Computed values

AM05 run on Au4Ag3Bi (Pmma), neutral Ag vacancy (site 3 of 3), 32-atom cell (remark: doubtful) finished: mean density of states in a window of roughly ±0.4 eV centred on E_F = 0.279 states/eV per atom
r2SCAN+SOC run on Zr6Bi2As (P31m, #157), substitutional Y on the Zr site (Y_Zr) (11-fold site), site fraction 1/18 finished: mean density of states in a window of roughly ±0.4 eV centred on E_F = 0.721 states/eV per atom
DFT (PBEsol) run on Y6ZnSe5 (C2/m, #12), neutral Se vacancy (V_Se) (site 3 of 3), 36 atoms/cell finished: mean density of states in a window of roughly ±0.4 eV centred on E_F = 0.445 states/eV per atom
DFT (PBEsol) run on 211 MAX phase Ta2AlC, substitutional Mo on the Ta site (Mo_Ta), site fraction 1/16 finished: mean density of states in a window of roughly ±0.4 eV centred on E_F = 0.328 states/eV per atom
r2SCAN+rVV10 run on Pd20Te7 (R-3), Cd substituting for Pd (site 3 of 4), 1 in 20 finished: mean density of states in a window of roughly ±0.4 eV centred on E_F = 0.419 states/eV per atom
DFT (r2SCAN) run on ordered Sr0.25Ca0.75Zn2 (Cm, #8) finished: mean density of states in a window of roughly ±0.4 eV centred on E_F = 0.502 states/eV per atom
DFT (r2SCAN) run on LaPt4Zn2Al (R-3m, #166), neutral Pt-on-La antisite (Pt_La), 32 atoms/cell finished: mean density of states in a window of roughly ±0.4 eV centred on E_F = 0.383 states/eV per atom
BEEF-vdW run on Sr4Zn (Pm-3m, #221) finished: mean density of states in a window of roughly ±0.4 eV centred on E_F = 1.365 states/eV per atom
GAM run on Mg2Au4AgZn (P4/mmm, #123), neutral Au-on-Ag antisite (Au_Ag), 32 atoms/cell finished: mean density of states in a window of roughly ±0.4 eV centred on E_F = 0.272 states/eV per atom
DFT (r2SCAN) run on Zr7P4 (P-1, #2), substitutional S on the P site (S_P) (site 4 of 4), site fraction 1/16 finished: mean density of states in a window of roughly ±0.4 eV centred on E_F = 0.599 states/eV per atom
hybrid DFT (HSE06) run on Ti3Cu2Al (P4/mmm) finished: mean density of states in a window of roughly ±0.4 eV centred on E_F = 0.756 states/eV per atom
HISS run on Hf8C4N3 (C2/m, #12), neutral O interstitial defect (O_i), 30 atoms/cell finished: mean density of states in a window of roughly ±0.4 eV centred on E_F = 0.186 states/eV per atom
r2SCAN-L run on Hf3TiN (Amm2) finished: mean density of states in a window of roughly ±0.4 eV centred on E_F = 0.699 states/eV per atom
SG4 run on CoNi2Sb (P4/mmm), neutral C interstitial, 32-atom cell finished: mean density of states in a window of roughly ±0.4 eV centred on E_F = 0.786 states/eV per atom
DFT (PBEsol) run on Ca2CuS3 (C2/m) finished: mean density of states in a window of roughly ±0.4 eV centred on E_F = 0.130 states/eV per atom
rVV10 run on NbTi2Te6 (C2/m, #12) finished: mean density of states in a window of roughly ±0.4 eV centred on E_F = 0.637 states/eV per atom
hybrid DFT (HSE06) run on La2ZnGa2 (C2/m, #12), neutral interstitial Ga (Ga_i), 30 atoms/cell finished: mean density of states in a window of roughly ±0.4 eV centred on E_F = 0.467 states/eV per atom
LAK run on TiAu4 (I4/m, #87), substitutional Al on the Au site (Al_Au), 25% Al doping (remark: doubtful: the average over energy may be far from the value at the Fermi level itself, and can even change the other way) finished: mean density of states in a window of roughly ±0.4 eV centred on E_F = 0.523 states/eV per atom
DFT-LDA run on RuO2 (P42/mnm, #136) finished: mean density of states in a window of roughly ±0.4 eV centred on E_F = 0.662 states/eV per atom
SG4 run on Ta7W5 (Cmmm, #65), substitutional Mo on the W site (Mo_W) (next to 7 Ta and 7 W), site fraction 1/10 finished: mean density of states in a window of roughly ±0.4 eV centred on E_F = 0.826 states/eV per atom
GAM run on Ba2AuCu3As4 (C222, #21), substitutional P on the As site (P_As) (site 1 of 3), site fraction 1/12 finished: mean density of states in a window of roughly ±0.4 eV centred on E_F = 0.371 states/eV per atom
hybrid DFT (HSE06) run on TiNbGaC (P-6m2, #187), substitutional Si on the C site (Si_C), 25% Si doping finished: mean density of states in a window of roughly ±0.4 eV centred on E_F = 0.312 states/eV per atom
DFT (PBEsol) run on Sc6Ag5Bi (Immm, #71), neutral Ag vacancy (V_Ag) (site 3 of 3), 24 atoms/cell (remark: doubtful: it relaxed to a cell whose proportions differ from the given one's by over 8%) finished: mean density of states in a window of roughly ±0.4 eV centred on E_F = 1.087 states/eV per atom
DFT (PBEsol) run on Hf3ZrN (Pm-3m, #221), substitutional O on the N site (O_N), site fraction 1/8 finished: mean density of states in a window of roughly ±0.4 eV centred on E_F = 0.785 states/eV per atom
DFT (PBEsol) run on marcasite-type RuN2, substitutional Br on the N site (Br_N), site fraction 1/16 finished: mean density of states in a window of roughly ±0.4 eV centred on E_F = 0.451 states/eV per atom
DFT (PBEsol) run on full-Heusler MnCo2Al, substitutional Sn on the Mn site (Sn_Mn), site fraction 1/8 finished: mean density of states in a window of roughly ±0.4 eV centred on E_F = 0.618 states/eV per atom, spin polarization near E_F = 66.29 %, net spin magnetisation per cell = 29.05 μ_B, max. atomic spin moment m_s = 2.733 μ_B
DFT (PBEsol) run on SrCuAl2 (R-3m, #166), substitutional Zr on the Sr site (Zr_Sr), site fraction 1/8 finished: mean density of states in a window of roughly ±0.4 eV centred on E_F = 0.556 states/eV per atom
PBEsol+U run on HfNb3Mo2N6 (P3m1, #156) finished: mean density of states in a window of roughly ±0.4 eV centred on E_F = 0.406 states/eV per atom
DFT (PBEsol) run on LaPdGa2Al4 (P4/mmm, #123) finished: mean density of states in a window of roughly ±0.4 eV centred on E_F = 0.241 states/eV per atom
DFT-LDA run on ordered Zr0.375Ti0.625Si (Pm, #6), substitutional Ag on the Ti site (Ag_Ti) (site 5 of 5), 10% Ag doping finished: mean density of states in a window of roughly ±0.4 eV centred on E_F = 0.455 states/eV per atom
r2SCAN+SOC run on Hf6C5 (R-3m, #166), neutral interstitial Hf (Hf_i), 33 atoms/cell finished: mean density of states in a window of roughly ±0.4 eV centred on E_F = 0.411 states/eV per atom
DFT (r2SCAN) run on Au2Cu3InSn6 (R-3, #148), neutral Cu vacancy (V_Cu) (next to 1 Au, 1 In and 6 Sn), 24 atoms/cell finished: mean density of states in a window of roughly ±0.4 eV centred on E_F = 0.377 states/eV per atom